decomposition of adsorbed RhCl(CO) to adsorbed RhCl and adsorbed CO on the Rh(100) surface by r2SCAN+rVV10//rev-vdW-DF2 (remark: the same calculation in rev-vdW-DF2 missed its lab check) → activation energy from the adsorbed reactant 0.36 eV